ordered SnS0.5Se1.25Te0.25 (P3m1) / r²SCAN-L / density of states within about 0.4 eV of the Fermi energy 0.160 states/eV per atom
ReRh2 (Cmcm) / AM05 / density of states within about 0.2 eV of the Fermi energy 0.625 states/eV per atom
Si3CSn2 (Imm2), biaxial ε∥ = -0.75%, (100) plane / DFT-r2SCAN / density of states within about 0.2 eV of the Fermi energy 0.104 states/eV per atom / energy relative to the unstrained structure 1.250 meV per atom / mean in-plane stress (negative in compression) -1.421 GPa
ordered Sn0.5Ge0.25Si0.25 (P-4m2), biaxial ε∥ = -1%, (001) plane / DFT-HSE06 / calculated Eg 0.59 eV